DFT results

* fragmentation of the cyclic adsorbate C(CH2CH3)(SiI2)CHCHCHCH into ethyl-Cp and SiI2 adspecies on the silicon-terminated (111) facet of NiSi2: harmonic transition-state theory on r²SCAN+rVV10//rev-vdW-DF2 (remark: the same calculation in rev-vdW-DF2 missed its lab check on barriers; a reactant or product has no intact minimum) log10 of the forward rate constant in s⁻¹ (200 °C) 3.2, log10 of the forward rate constant in s⁻¹ (300 °C) 5.2, log10 of the forward rate constant in s⁻¹ (400 °C) 6.6
* free-standing (01-11) film of 3 cation layers cut from hexagonal (P-3m1) La2O3, indexed on a 3.9 × 3.9 × 6.1 Å cell, bare: one-shot HSE06 on r²SCAN+rVV10 orbitals and geometries (remark: this method missed its lab check; the k-mesh can miss a band edge) ionisation energy (from the bulk band edge, mean of both faces) 5.72 eV
* isolated system of one neutral phosphorus atom and one neutral vanadium atom, lowest electronic state found, relative to the separate atoms: scalar-relativistic CCSD(T) (remark: not checked against measurements) interaction energy (1.8 Å apart) -1.399 eV, interaction energy (2 Å apart) -2.335 eV
* Pt (Fm-3m), Bi on Pt's site at the coherent twin boundary on (111): PBEsol on r²SCAN geometries (remark: not checked against measurements) segregation energy (on the site nearest the fault plane, negative if bound) -0.168 eV
* freestanding corundum-type Ga2O3 (α phase, R-3c) nanosheet with (01-12) faces and a thickness of 8 cation layers, indexed on a 5.0 × 5.0 × 13.4 Å cell, with 1 HF taken up on each face per 27 Å² cell: r²SCAN+rVV10 (remark: the same calculation in HSE06 missed its lab check; sensitive to the arrangement of H; the k-mesh can miss a band edge) ionisation energy (from the bulk band edge, mean of both faces) 8.62 eV
* clean anatase TiO2(101) surface, surface Ti atom (bonded to 5 O, and to O of the adsorbate; 0.7 Å below the adsorbate-free surface's top heavy atom) beside intact adsorbed MeOH, coverage 0.86 per nm²: HSE06 ΔSCF on r²SCAN+rVV10 geometries (remark: less sure for a transition metal in a compound) core-level Ti 2p3/2 binding-energy shift (relative to the substrate's own line) 0.02 eV
* h-BN-like Al0.67Sc0.33N with 18.8% Si and 6.25% compensating vacancies on the cation sublattice, constrained to be planar, stress-free, one quasi-random Al20Sc16Si9N48 cell: HSE06 on r²SCAN+rVV10 geometries (remark: not checked against measurements) highest filled level relative to the wurtzite phase's (aligned at the anions) 0.40 eV, lowest empty level relative to the wurtzite phase's (aligned at the anions) -0.29 eV
* an isolated pair of neutral Sr and Xe atoms, lowest electronic state found, relative to the separate atoms: scalar-relativistic Hartree-Fock (remark: not checked against measurements) interaction energy (0.8 Å apart) 634.9 eV, interaction energy (0.9 Å apart) 410.9 eV, interaction energy (1 Å apart) 279.9 eV, interaction energy (1.1 Å apart) 197.0 eV, interaction energy (1.2 Å apart) 141.1 eV, interaction energy (1.3 Å apart) 102.2 eV
* adsorbed C atom on NiSi(111) with mixed Ni–Si termination: rev-vdW-DF2 (remark: the surface itself rearranges) shortest bond from adsorbate C to surface Si 1.85 Å, shortest bond from adsorbate C to surface Ni 2.14 Å
* monoclinic P21/c ZrO2 with 12.5% cation-site La doping and 3.12% of O sites vacant for charge compensation, stress-free, one quasi-random Zr28La4O62 cell: r²SCAN mean static permittivity (at fixed strain) 21.5, lowest principal static permittivity (at fixed strain) 18.5, middle principal static permittivity (at fixed strain) 22.1, highest principal static permittivity (at fixed strain) 24.0
* otherwise bare β2(2×4)-reconstructed GaAs(001) surface, reaction AsH2* + H* → AsH* + H2(g) (elimination from an adsorbed fragment; the group's H leaves with the other site's H) at a threefold atom at the trench's edge and the dimer atom that it bears (Ga-AsH2 and As-H), 2.55 nm² cell: RPBE//r²SCAN+rVV10 (remark: not checked against measurements; the path's product lies well above the lowest) reverse barrier (from the adsorbed products) 0.15 eV
* amorphous ternary oxide containing indium and zinc in a mole ratio of 5 to 1, In atom (bonded to 5 O at 2.12 to 2.28 Å), defect-free, quenched sample 1: r²SCAN (remark: such values missed their lab check, which had only other elements; a learned potential made the glass; the sign means little, as η is near 1) quadrupole coupling C_Q of ¹¹⁵In -186 MHz, field-gradient asymmetry η 0.94
* silicon, B(i) defect, charge 0, spin 1/2, about Cs symmetry, nucleus: Si with 1 B at 2.02 Å and 3 Si at 2.35 to 2.38 Å, 2.02 Å from the atom with the most spin: DD-PBE0 on HSE06 geometries (remark: this charge is never the stable one; the isotropic part lacks core polarization) isotropic ²⁹Si hyperfine coupling a -23.5 MHz, axial ²⁹Si hyperfine coupling b (A∥ = a + 2b) -0.71 MHz
* CHCCHCHCO* fragmentation step giving CCHCHCO* + CH* on an Mo(110) slab: r²SCAN+rVV10//rev-vdW-DF2 (remark: the same calculation in rev-vdW-DF2 missed its lab check) activation barrier from the adsorbed reactant 0.79 eV
* the gas-phase dissociation BH2(NHtBu) → BH2 + NHtBu: ωB97M-V//ωB97X-D3(BJ) (remark: not checked against measurements) bond dissociation energy at 0 K 5.90 eV
* InGaZnO4 in a low-density amorphous state at 5.24 g/cm³, O atom (bonded to 1 Ga and 3 Zn; 3.57 Å from the defect) at an O vacancy (charge +2; the missing O was bonded to 2 In and 2 Zn; nearest metals Zn at 2.3 Å, In at 2.5 Å, Zn at 3.1 Å, Ga at 3.3 Å and In at 3.3 Å): r²SCAN (remark: such values missed their lab check; a learned potential made the glass) quadrupole coupling C_Q of ¹⁷O -3.43 MHz, field-gradient asymmetry η 0.15
* gaseous Ti(NH2)(NMe2)2, name: amidobis(dimethylamido)titanium: binary-encounter-Bethe (BEB) theory on Hartree-Fock orbitals with an ωB97M-V threshold (remark: not checked against measurements; Hartree-Fock's electronic state may differ from DFT's) total electron-impact ionization cross section at 8 eV 0.350 Å², total electron-impact ionization cross section at 10 eV 0.843 Å², total electron-impact ionization cross section at 12 eV 1.80 Å², total electron-impact ionization cross section at 15 eV 3.69 Å², total electron-impact ionization cross section at 20 eV 8.17 Å², total electron-impact ionization cross section at 30 eV 14.9 Å²
* β-Si3N4(0001) with 6.0 NH2 and 6.0 NH per nm², band of the symmetric N-H stretch of NH2 bonded to Hf and Si (one mode per cell) at the reacting site after the step N-H* + Hf(NEtMe)4 → N-Hf(NEtMe)3* + HNEtMe, 1.5 nm² cell: PBEsol (remark: not checked against measurements; the product may have lower forms; rough, from few k-points) infrared intensity (per cell, summed over both in-plane directions) 21 km/mol
* gaseous Ru(Me-amd)2(CO)2, 10 Pa in 100 Pa of N2, Me-amd: N,N'-dimethylacetamidinate: unimolecular rate theory on ωB97M-V//PBE0-D3(BJ) (remark: this method missed its lab check on main-group rates) log10 of an upper bound on the total one-step unimolecular decomposition rate in s⁻¹ (100 °C) -3.7, log10 of an upper bound on the total one-step unimolecular decomposition rate in s⁻¹ (200 °C) 1.1, log10 of an upper bound on the total one-step unimolecular decomposition rate in s⁻¹ (300 °C) 4.2, log10 of an upper bound on the total one-step unimolecular decomposition rate in s⁻¹ (400 °C) 6.2, temperature at which an upper bound on the total one-step unimolecular decomposition rate reaches 0.01 s⁻¹ 130 °C
* HfZrO4 (Pc), N on O's site, polar orthorhombic phase, Hf and Zr in alternate (001) planes, charge -1, at a 4-fold site of O, C1 symmetry, atom: the defect's N, with 2 Hf, 2 Zr and 3 O as neighbours: r²SCAN single-atom (Einstein) wavenumber (stiffest axis, with all other atoms held) 682 cm-1, single-atom (Einstein) wavenumber (middle axis, with all other atoms held) 597 cm-1, single-atom (Einstein) wavenumber (softest axis, with all other atoms held) 541 cm-1
* Ru(0001)-(2×2) with 0.25 ML of O in hcp sites, Cl atom (bonded to 3 Ru of the surface) of the adsorbed product of the step HfCl4 → HfCl3* + Cl*, coverage 0.99 per nm²: RPBE ΔSCF on r²SCAN+rVV10 geometries (remark: its lab check passed, but had no case like this; the product may have lower forms) core-level Cl 2p3/2 binding energy (from the Fermi level, calibrated to one measured line) 198.56 eV
* Al(C2H5)3Br(ads) + TiBr3(ads) → Al(C2H5)2Br(ads) + Ti(C2H5)Br3(ads) on Al-terminated γ-TiAl(110): rev-vdW-DF2 (remark: this method missed its lab check) activation barrier from the separately adsorbed reactants 0.28 eV
* one Cu atom on free-standing monolayer h-BN with a single B vacancy, at 2% biaxial tension: HSE06+rVV10 on r²SCAN+rVV10 geometries (remark: the same calculation in r2SCAN+rVV10 missed its lab check) binding energy (at its deepest site, against the free atom, positive if bound) 6.17 eV, energy relative to the free atom (at the transition state for passing through) -5.53 eV, energy relative to an adatom on the pristine sheet (at its deepest site) -5.88 eV, energy relative to an adatom on the pristine sheet (at the transition state for passing through) -5.24 eV
* gas-phase reaction [BH2(OMe)]2 → 2 BH2(OMe): r²SCAN-D4//PBE0-D3(BJ) (remark: not checked against measurements) dissociation enthalpy at 298 K 46.6 kJ/mol